DFT results

| crystal | case | functional | remark | result |
|---|---|---|---|---|
| HfO$_2$ (polar orthorhombic, No. 29) doped with Y and Nb on 12.5% and 12.5% of the cation sites respectively | fully relaxed (zero stress), one Hf$_{24}$Y$_4$Nb$_4$O$_{64}$ SQS realization, single ferroelectric domain, Voigt axes 1 ∥ long lattice vector and 3 ∥ P counted from fluorite | HSE06 | not checked against measurements | e$_{33}$ -1.66 C/m2; e$_{31}$ -2.75 C/m2; e$_{32}$ -1.83 C/m2; e$_{15}$ -0.46 C/m2; e$_{24}$ 0.64 C/m2 |
| Yb-doped wurtzite AlN with Yb on 16.7% of cation sites | no applied stress, one SQS realization with cell contents Al$_{40}$Yb$_8$N$_{48}$, uniformly poled (one domain) | r2SCAN+rVV10 | not checked against measurements | e$_{33}$ 1.86 C/m2; e$_{31}$ -0.72 C/m2; e$_{15}$ -0.34 C/m2; effective piezoelectric stress coefficient e$_{31}$,f of a clamped film -1.50 C/m2 |
| Hf$_{0.5}$Zr$_{0.5}$O$_2$ (polar orthorhombic, No. 29) doped with Gd and Ta on 12.5% and 12.5% of the cation sites respectively | fully relaxed (zero stress), one Hf$_{12}$Zr$_{12}$Gd$_4$Ta$_4$O$_{64}$ SQS realization, single ferroelectric domain, Voigt axes 1 ∥ long lattice vector and 3 ∥ P counted from fluorite | LDA | not checked against measurements | e$_{33}$ -1.87 C/m2; e$_{31}$ -1.46 C/m2; e$_{32}$ -1.59 C/m2; e$_{15}$ -0.18 C/m2; e$_{24}$ 0.81 C/m2 |
| Y-doped wurtzite GaN with Y on 16.7% of cation sites | (0001) monodomain film, in-plane biaxial strain +1%, a single quasi-random Ga$_{40}$Y$_8$N$_{48}$ configuration | r2SCAN | not checked against measurements | e$_{33}$ 1.50 C/m2; e$_{31}$ -0.48 C/m2; e$_{15}$ -0.26 C/m2; effective piezoelectric stress coefficient e$_{31}$,f of a clamped film -1.08 C/m2 |
| wurtzite ZnO with Na on 8.33% of the cation sites and Ga on 8.33% of the cation sites | stress-free, one quasi-random Zn40Na4Ga4O48 cell, single domain | HSE06 | not checked against measurements | e$_{33}$ 1.13 C/m2; e$_{31}$ -0.50 C/m2; e$_{15}$ -0.40 C/m2; effective piezoelectric stress coefficient e$_{31}$,f of a clamped film -1.07 C/m2 |
| Be and Ti co-doped wurtzite AlN (25% and 25% of cation sites, respectively) | no applied stress, one SQS realization with cell contents Al$_{24}$Be$_{12}$Ti$_{12}$N$_{48}$, uniformly poled (one domain) | r2SCAN+rVV10 | not checked against measurements; linear only in small strains | e$_{33}$ 2.80 C/m2; e$_{31}$ -0.39 C/m2; e$_{15}$ 0.02 C/m2; effective piezoelectric stress coefficient e$_{31}$,f of a clamped film -2.07 C/m2 |
| wurtzite GaN with Mg on 37.5% of the cation sites and W on 12.5% of the cation sites | stress-free, one quasi-random Ga24Mg18W6N48 cell, single domain | r2SCAN | not checked against measurements; the gap is narrow, which makes responses unsure | e$_{33}$ 1.41 C/m2; e$_{31}$ -0.29 C/m2; e$_{15}$ -0.21 C/m2; effective piezoelectric stress coefficient e$_{31}$,f of a clamped film -0.92 C/m2 |
| Sc-doped wurtzite AlN with Sc on 33.3% of cation sites | no applied stress, one SQS realization with cell contents Al$_{32}$Sc$_{16}$N$_{48}$, uniformly poled (one domain) | r2SCAN | - | e$_{33}$ 2.41 C/m2; e$_{31}$ -0.72 C/m2; e$_{15}$ -0.23 C/m2; effective piezoelectric stress coefficient e$_{31}$,f of a clamped film -2.20 C/m2 |
| Pca2₁ HfO$_2$ with 3.12% Ni on cation sites, compensated by vacancies on 1.56% of O sites | fully relaxed (zero stress), one Hf$_{31}$NiO$_{63}$ SQS realization, single ferroelectric domain, Voigt axes 1 ∥ long lattice vector and 3 ∥ P counted from fluorite | PBEsol | not checked against measurements | e$_{33}$ -1.19 C/m2; e$_{31}$ -1.38 C/m2; e$_{32}$ -1.30 C/m2; e$_{15}$ -0.21 C/m2; e$_{24}$ 0.64 C/m2 |
| wurtzite AlN with Zn on 4.17% of the cation sites and Ge on 4.17% of the cation sites | stress-free, one quasi-random Al44Zn2Ge2N48 cell, single domain | LDA | not checked against measurements | e$_{33}$ 1.56 C/m2; e$_{31}$ -0.64 C/m2; e$_{15}$ -0.37 C/m2; effective piezoelectric stress coefficient e$_{31}$,f of a clamped film -1.11 C/m2 |
| Y-doped wurtzite AlN with Y on 50% of cation sites | no applied stress, one SQS realization with cell contents Al$_{24}$Y$_{24}$N$_{48}$, uniformly poled (one domain) | r2SCAN+rVV10 | not checked against measurements | e$_{33}$ 2.64 C/m2; e$_{31}$ -0.77 C/m2; e$_{15}$ -0.28 C/m2; effective piezoelectric stress coefficient e$_{31}$,f of a clamped film -2.51 C/m2 |
| Pca2₁ ZrO$_2$ with 6.25% Y on cation sites, compensated by vacancies on 1.56% of O sites | (001)-oriented film, ε = +2% (biaxial), one Zr$_{30}$Y$_2$O$_{63}$ special quasirandom structure, monodomain, x1 along the long cell axis, x3 along P referenced to fluorite | r2SCAN+rVV10 | not checked against measurements | e$_{33}$ -2.08 C/m2; e$_{31}$ -2.64 C/m2; e$_{32}$ -2.05 C/m2; e$_{15}$ -0.47 C/m2; e$_{24}$ 0.54 C/m2 |
| HfO$_2$ in space group Pca2₁ (No. 29) | (111)-oriented film, ε = -2% (biaxial), monodomain, x1 along the long cell axis, x3 along P referenced to fluorite | LDA | not checked against measurements | e$_{33}$ -1.88 C/m2; e$_{31}$ -1.01 C/m2; e$_{32}$ -1.47 C/m2; e$_{15}$ -0.09 C/m2; e$_{24}$ 0.75 C/m2 |
| polar orthorhombic (Pca21) Hf0.5Zr0.5O2 with Sr on 3.12% of the cation sites and compensating vacancies on 1.56% of the O sites | (111) film at +1% biaxial strain, one quasi-random Zr16Hf15SrO63 cell, single domain, axis 1 the long one and 3 along the polarization as counted from fluorite | LDA | not checked against measurements | e$_{33}$ -1.43 C/m2; e$_{31}$ -1.17 C/m2; e$_{32}$ -1.57 C/m2; e$_{15}$ -0.19 C/m2; e$_{24}$ 0.69 C/m2 |
| Be and Zr co-doped wurtzite GaN (16.7% and 16.7% of cation sites, respectively) | no applied stress, one SQS realization with cell contents Ga$_{32}$Be$_8$Zr$_8$N$_{48}$, uniformly poled (one domain) | r2SCAN+rVV10 | not checked against measurements | e$_{33}$ 1.98 C/m2; e$_{31}$ -0.55 C/m2; e$_{15}$ -0.21 C/m2; effective piezoelectric stress coefficient e$_{31}$,f of a clamped film -1.39 C/m2 |
| In-doped wurtzite AlN with In on 16.7% of cation sites | no applied stress, one SQS realization with cell contents Al$_{40}$In$_8$N$_{48}$, uniformly poled (one domain) | r2SCAN+rVV10 | not checked against measurements | e$_{33}$ 1.37 C/m2; e$_{31}$ -0.60 C/m2; e$_{15}$ -0.36 C/m2; effective piezoelectric stress coefficient e$_{31}$,f of a clamped film -1.00 C/m2 |
| Si-doped polar orthorhombic Hf$_{0.5}$Zr$_{0.5}$O$_2$ (Pca2₁) with Si on 6.25% of cation sites | (111)-oriented film, ε = 0% (biaxial), one Hf$_{15}$Zr$_{15}$Si$_2$O$_{64}$ special quasirandom structure, monodomain, x1 along the long cell axis, x3 along P referenced to fluorite | LDA | not checked against measurements | e$_{33}$ -1.62 C/m2; e$_{31}$ -1.38 C/m2; e$_{32}$ -1.45 C/m2; e$_{15}$ -0.15 C/m2; e$_{24}$ 1.15 C/m2 |
| Zn and Zr co-doped wurtzite AlN (16.7% and 16.7% of cation sites, respectively) | (0001) monodomain film, in-plane biaxial strain +1%, a single quasi-random Al$_{32}$Zn$_8$Zr$_8$N$_{48}$ configuration | r2SCAN+rVV10 | not checked against measurements | e$_{33}$ 2.37 C/m2; e$_{31}$ -0.62 C/m2; e$_{15}$ -0.25 C/m2; effective piezoelectric stress coefficient e$_{31}$,f of a clamped film -1.80 C/m2 |
| In-doped wurtzite Al$_{0.75}$Sc$_{0.25}$N with In on 4.17% of cation sites | no applied stress, one SQS realization with cell contents Al$_{34}$Sc$_{12}$In$_2$N$_{48}$, uniformly poled (one domain) | r2SCAN | not checked against measurements | e$_{33}$ 2.04 C/m2; e$_{31}$ -0.67 C/m2; e$_{15}$ -0.27 C/m2; effective piezoelectric stress coefficient e$_{31}$,f of a clamped film -1.67 C/m2 |
| Al,Ge-codoped polar orthorhombic (Pca2_1) HfO$_2$ with Al on 12.5% and Ge on 6.25% of the cation sites and compensating vacancies on 3.12% of the O sites | fully relaxed (zero stress), one Hf$_{26}$Al$_4$Ge$_2$O$_{62}$ SQS realization, single ferroelectric domain, Voigt axes 1 ∥ long lattice vector and 3 ∥ P counted from fluorite | HSE06 | not checked against measurements; the polar phase is strongly distorted | e$_{33}$ -1.05 C/m2; e$_{31}$ -1.55 C/m2; e$_{32}$ -1.10 C/m2; e$_{15}$ -0.47 C/m2; e$_{24}$ 0.18 C/m2 |
| wurtzite GaN with Ca on 16.7% of the cation sites and Si on 16.7% of the cation sites | (0001) film at +2% biaxial strain, one quasi-random Ga32Ca8Si8N48 cell, single domain | r2SCAN+rVV10 | not checked against measurements | e$_{33}$ 1.10 C/m2; e$_{31}$ -0.24 C/m2; e$_{15}$ -0.17 C/m2; effective piezoelectric stress coefficient e$_{31}$,f of a clamped film -0.63 C/m2 |
| polar orthorhombic (Pca21) HfO2 with Mn on 6.25% of the cation sites and compensating vacancies on 3.12% of the O sites | stress-free, one quasi-random Hf30Mn2O62 cell, single domain, axis 1 the long one and 3 along the polarization as counted from fluorite | r2SCAN | not checked against measurements | e$_{33}$ -1.05 C/m2; e$_{31}$ -1.59 C/m2; e$_{32}$ -1.38 C/m2; e$_{15}$ -0.25 C/m2; e$_{24}$ 0.51 C/m2 |
| wurtzite GaN with Ca on 12.5% of the cation sites and Sn on 12.5% of the cation sites | stress-free, one quasi-random Ga36Ca6Sn6N48 cell, single domain | r2SCAN | not checked against measurements | e$_{33}$ 1.01 C/m2; e$_{31}$ -0.44 C/m2; e$_{15}$ -0.30 C/m2; effective piezoelectric stress coefficient e$_{31}$,f of a clamped film -0.79 C/m2 |
| polar orthorhombic (Pca21) Hf0.5Zr0.5O2 with uncompensated vacancies on 3.12% of the O sites | (111) film at 0% biaxial strain, one quasi-random Hf16Zr16O62 cell, single domain, axis 1 the long one and 3 along the polarization as counted from fluorite | PBEsol | not checked against measurements | e$_{33}$ -1.77 C/m2; e$_{31}$ -1.34 C/m2; e$_{32}$ -1.51 C/m2; e$_{15}$ -0.21 C/m2; e$_{24}$ 0.72 C/m2 |